Computed values

| Crystal | Case | Theory | Highest vibrational wavenumber in the harmonic approximation [1/cm] |
|---|---|---|---|
| [MnO4]⁻ anion in water | tetrahedral, singlet | B3LYP-D4/C-PCM with no outer waters | 943 |
| [Au(C5H7O2)(H2O)]⁰(aq) | linear, singlet, ligand bound by 1 C; ligand, in any protonation state: acetylacetonate | B3LYP-D4/C-PCM with no outer waters | 3795 |